Crystal; Symmetry; Case; Method; Result
C15 V2Zr; Fd-3m; -; DFT-r2SCAN; "chroma C* 2; lightness L* 83; redness a* 1; yellowness b* 1; least plasma energy over polarisations 3.34 eV; share of sunlight that a flat surface absorbs 37 %"
SnMgY2; Fm-3m; wavelength: 633, thickness: 10; DFT-PBEsol; "chroma C* 2; share of sunlight that a flat surface absorbs 44 %; transmittance of daylight through a film 10 nm thick 22 %; width of the hyperbolic range of photon energy 0.00 eV; contrast of the reflectance between polarisations at 633 nm 0 points; mean absorption of a small sphere in water from 400 to 700 nm 14.1 μm² per μm³"